Computed values

Q: What does LAK ΔSCF on r²SCAN geometries give for a Ga atom (with a share of the trapped electrons; neighbours O at 1.82, 1.92 and 1.95 Å; nearest metal Ga at 2.33 Å; 3.89 Å from the defect) at interstitial H (charge -1; as a hydroxyl; nearest metals Ga at 2.5 Å, Ga at 2.5 Å, Ga at 2.8 Å, Ga at 2.9 Å and Ga at 3.1 Å) in amorphous-phase Ga2O3 (remark: not checked against measurements; a learned potential made the glass; metals trap two of the electrons; without the cell's charged background, about 0.2 eV higher per unit of positive charge)?
A: The Ga 2p XPS binding energy shift vs. the mean over Ga atoms in the defect-free film is -0.65 eV.

Q: What does r²SCAN ΔSCF give for a Ga atom (neighbours O at 1.88, 1.89, 1.91 and 2.34 Å; H at 1.58 Å; nearest metal Zn at 2.75 Å; 1.58 Å from the defect) at interstitial H (charge -1; as H on metal; nearest metals Ga at 1.6 Å, Zn at 1.9 Å, Ga at 3.0 Å, Ga at 3.3 Å and Ga at 3.6 Å) in amorphous Ga-Zn-O with Ga:Zn = 2:1 (remark: not checked against measurements; a learned potential made the glass; usually not the lowest form at this charge; includes a lasting rearrangement of the glass; without the cell's charged background, about 0.2 eV higher per unit of positive charge)?
A: The Ga 2p XPS binding energy shift vs. the mean over Ga atoms in the defect-free film is 0.00 eV.

Q: What does r²SCAN ΔSCF give for a Ga atom (neighbours O at 1.78, 1.82 and 1.85 Å; H at 1.66 Å; nearest metal Zn at 2.75 Å; 1.66 Å from the defect) at an O vacancy holding one H (charge +1; as H on metal; the missing O was bonded to 2 Ga and 1 Zn; nearest metals Ga at 1.8 Å, Ga at 1.9 Å, Zn at 2.6 Å, Zn at 2.9 Å and Ga at 3.3 Å) in amorphous Ga-Zn-O with Ga:Zn = 1:1 (remark: not checked against measurements; a learned potential made the glass; without the cell's charged background, about 0.2 eV higher per unit of positive charge)?
A: The Ga 2p XPS binding energy shift vs. the mean over Ga atoms in the defect-free film is -0.15 eV.